r²SCAN run on Cu9Ga2La3 (Immm, No. 71) finished: minimum Cu–Cu interatomic distance = 2.48 Å, dNN(Cu–Ga) = 2.55 Å, dNN(La–Cu) = 3.00 Å
r²SCAN run on Au4SnGe (P-1) finished: dNN(Au–Ge) = 2.62 Å, dNN(Au–Sn) = 2.81 Å
r2SCAN+rVV10 run on AsHS2 (Pna21, No. 33) finished: dNN(H–S) = 1.35 Å, dNN(As–S) = 2.27 Å
r²SCAN run on LuRu (Pm-3m) finished: dNN(Lu–Ru) = 2.87 Å
r2SCAN+U run on I5Pu2 (C2/c, No. 15) finished: dNN(Pu–I) = 3.18 Å
r2SCAN+rVV10 run on As2CaK2Mg (P-4m2, No. 115) finished: dNN(Ca–As) = 2.84 Å, dNN(Mg–As) = 2.84 Å, dNN(K–As) = 3.36 Å
r2SCAN+U run on Ba2F10V3 (C2/m, No. 12) finished: dNN(V–F) = 2.04 Å, dNN(Ba–F) = 2.61 Å
r2SCAN+rVV10 run on CeCl4H2Pr (P-6m2, No. 187) finished: dNN(Ce–H) = 2.29 Å, dNN(Pr–H) = 2.29 Å, dNN(Ce–Cl) = 2.89 Å, dNN(Pr–Cl) = 2.90 Å
r2SCAN+rVV10 run on C2H3AgN3O4Re (P-1) finished: dNN(N–H) = 1.03 Å, dNN(C–H) = 1.08 Å, dNN(C–N) = 1.31 Å, dNN(O–H) = 1.72 Å, dNN(Re–O) = 1.72 Å, dNN(Ag–N) = 2.12 Å
r2SCAN+rVV10 run on Cs2TlGeCl5 (Cmc21) finished: dNN(Ge–Cl) = 2.33 Å, dNN(Tl–Cl) = 2.96 Å, dNN(Cs–Cl) = 3.39 Å
r²SCAN run on ScNi2Zn2 (C2/m) finished: minimum Ni–Ni interatomic distance = 2.46 Å, dNN(Ni–Zn) = 2.49 Å, dNN(Sc–Ni) = 2.62 Å
r²SCAN run on ErHfMo6O24Rb5 (R-3c, No. 167) finished: dNN(Mo–O) = 1.73 Å, dNN(Hf–O) = 2.07 Å, dNN(Er–O) = 2.22 Å, dNN(Rb–O) = 2.91 Å
r²SCAN run on Co2La3Zn9 (Immm, No. 71) finished: dNN(Co–Zn) = 2.52 Å, minimum Zn–Zn interatomic distance = 2.55 Å, dNN(La–Zn) = 3.04 Å
r²SCAN run on K2U3N6 (C2/m) finished: dNN(U–N) = 2.13 Å, dNN(K–N) = 2.99 Å
r²SCAN run on GeNi2Se3 (Cc, No. 9) finished: dNN(Ni–Se) = 2.29 Å, dNN(Ge–Se) = 2.47 Å
r²SCAN run on CuMg17Zn11 (Cm, No. 8) finished: dNN(Cu–Zn) = 2.51 Å, minimum Zn–Zn interatomic distance = 2.58 Å, dNN(Mg–Cu) = 2.78 Å, dNN(Mg–Zn) = 2.79 Å, minimum Mg–Mg interatomic distance = 2.93 Å